## orthorhombic CoAgCu [Imm2, No. 44], at a pressure of 3 GPa
PBEsol results
net magnetic moment μ: 0.52 Bohr magnetons per atom